DFT results

dication [Rh(C₂H₄NO₂)(H₂O)₄]²⁺ in water, octahedral, singlet, ligand bound by 1 amine N and 1 carboxyl O; ligand, in any protonation state: glycinate by ωB97M-V/SMD//B3LYP-D4 with no outer waters → Wiberg bond order from Rh to the ligand's carboxyl O 0.49, Wiberg bond order from Rh to the ligand's amine N 0.53, lowest Wiberg bond order from Rh to water 0.27, highest Wiberg bond order from Rh to water 0.35